Simulation summary

Q: What does GGA-PBEsol give for SnTiSr2O6 (space group I4/m)?
A: The energy of formation is -2.73 eV per atom.

Task: estimate the LDA result for Ga2B2N3P (space group Pmm2).
Answer: energy of formation -0.32 eV per atom

Task: estimate the MACE-MPA-0 (machine-learned potential) result for GaLuO3 (space group C2/m).
Answer: energy of formation -2.95 eV per atom

Q: What does r²SCAN+D3(BJ) give for Sn4S4SeTe3 (space group Pm)?
A: The energy of formation is -0.18 eV per atom.

Q: What does GGA-PBE give for CdZn3S3Se (space group Amm2)?
A: The energy of formation is -0.72 eV per atom.

Task: estimate the GGA-PBE result for Ba2AgAuAs2 (space group P-6m2) (remark: doubtful: it includes the strain energy of another functional's geometry).
Answer: energy of formation -0.83 eV per atom

Q: What does PBE+D3(BJ) give for Na2La2O3Se (space group Imm2)?
A: The energy of formation is -2.34 eV per atom.

Task: estimate the r²SCAN result for In4PAs2Sb (space group Cm).
Answer: energy of formation -0.32 eV per atom

Q: What does GGA-PBE give for Ta3SiGe4 (space group P-43m)?
A: The energy of formation is 0.87 eV per atom.

Task: estimate the GGA-PBEsol result for NiCaH3 (space group Pm-3m).
Answer: energy of formation -0.56 eV per atom

Task: estimate the PET-MAD-S 1.6+D3(BJ) (machine-learned potential) result for ordered AgI0.75Cl0.25 (space group Pm-3m).
Answer: energy of formation -0.46 eV per atom

Task: estimate the GGA-PBEsol result for Ag2Sb2S3Te3 (space group Cm) (remark: doubtful: it includes the strain energy of another functional's geometry).
Answer: energy of formation 0.02 eV per atom

Task: estimate the GGA-PBEsol result for TiZrCaBaO6 (space group F-43m).
Answer: energy of formation -3.22 eV per atom

Task: estimate the rev-vdW-DF2 result for PbSe (space group Pm-3m).
Answer: energy of formation -0.37 eV per atom
In experiments on PbSe (clausthalite, Fm-3m), the formation enthalpy is -24.6 kcal/mol.

Task: estimate the revTPSS result for ordered PbS0.5Se0.5 (space group Amm2) (remark: doubtful: it includes the strain energy of another functional's geometry).
Answer: energy of formation -0.52 eV per atom

Q: What does r²SCAN give for Pb3S2Se (space group P31m) (remark: doubtful: it includes the strain energy of another functional's geometry)?
A: The energy of formation is -0.56 eV per atom.